{"formula": "Al2NiMn", "sg": "P4/mmm", "xc": "r2SCAN", "3d-projected electron count per Mn site in the occupied bands": 5.9, "occupied Mn 3d band center relative to the Fermi level [eV]": -2.69, "3d-projected electron count per Ni site in the occupied bands": 8.9, "occupied Ni 3d band center relative to the Fermi level [eV]": -2.22, "3p-projected electron count per Al site in the occupied bands": 2.4, "occupied Al 3p band center relative to the Fermi level [eV]": -4.19}
{"formula": "IrRuV6", "sg": "Amm2", "xc": "r2SCAN", "reflectance (λ = 450 nm) [%]": 58, "reflectance (λ = 550 nm) [%]": 61, "reflectance (λ = 633 nm) [%]": 63, "reflectance (λ = 650 nm) [%]": 64}
{"formula": "MoTaB3", "sg": "Cmcm", "xc": "r2SCAN", "density of states at the Fermi level with spin-orbit coupling [per eV per atom]": 0.29}
{"formula": "Nd2Ir2O7", "sg": "Fd-3m", "xc": "r2SCAN", "B0 [GPa]": 208}